compound, symmetry, case, method, outer atoms move out from slab middle (O) [Å]
(110) clinopyroxene NaGe2VO6 surface, -, "top layer O, then VO", r²SCAN+U, 0.08
(100) orthorhombic VCdCuO4 surface, Cmcm, "top layer O, then CuCdVO2", r2SCAN meta-GGA, -0.29